compound, case, theory, result
intermediate formed when TiHBr₃ undergoes gas-phase ligand exchange with BH₃ to yield TiH₂Br₂ and BH₂Br, "2S+1 = 1, both reactant-side and product-side bonds present", ωB97X-D3(BJ), B-Br bond distance (bond that forms during the reaction) 2.08 Å; bond order (Mayer) of the B–Br bond formed on going from reactants to products 0.81
the transition state of the gas-phase ligand exchange BBr3 + SiCl4 → BBr2Cl + SiBrCl3, singlet path, ωB97X-D3(BJ), B···Br separation in the bond undergoing cleavage 2.07 Å; Mayer bond order for the B-Br bond being cleaved 0.88; Si···Cl separation in the bond undergoing cleavage 2.32 Å; Mayer bond order for the Si-Cl bond being cleaved 0.69; d(B–Cl) of the forming bond 1.93 Å; BO_Mayer(B–Cl) of the forming bond 0.84